Computed values

- Bi1 Sb1 Te3 (C2/m, #12), point defect P_Te (next to 4 Te), doped with 16.7% phosphorus: r2SCAN-L (remark: doubtful: it relaxed to a cell whose proportions differ from the given one's by over 8%) density of states within about 0.4 eV of the Fermi level 0.333 states/eV per atom
- Ca1 Ni4 O8 (R-3m, #166), point defect Cu_Ni (site 1 of 2), substituted fraction x = 1/8: r2SCAN density of states within about 0.4 eV of the Fermi level 0.410 states/eV per atom, spin polarisation near the Fermi level 17.53 %, net spin moment of the cell 4.21 μB, largest spin moment on one atom 1.625 μB